First-principles data

## cubic Al₃Sc (scandium trialuminide) in Pm3̄m, V_Al–O complex, O with 3 Al and 2 Sc neighbors
RPBE on rescaled r2SCAN geometries results
remark: not checked against measurements
binding energy of interstitial O to the vacancy (positive if they attract, without zero-point energy): 0.32 eV
binding energy of interstitial O to the vacancy (positive if they attract, with zero-point energy from r2SCAN): 0.34 eV

## hexagonal titanium aluminum carbide (Ti₂AlC) in P6₃/mmc, V_Ti–O complex, O adjacent to 3 Ti, after one Al hops from its regular site into the Ti vacancy
r2SCAN meta-GGA results
remark: not checked against measurements; the lone vacancy reconstructs, with one Al atom moved from its own site to a site of Ti
binding energy of interstitial O to the vacancy (positive if they attract, without zero-point energy): 0.68 eV
binding energy of interstitial O to the vacancy (positive if they attract, with zero-point energy): 0.68 eV